{"formula": "Sc2NiIr", "sg": "Cmmm, #65", "xc": "r2SCAN+rVV10", "density of states within about 0.4 eV of the Fermi level [states/eV per atom]": 0.491}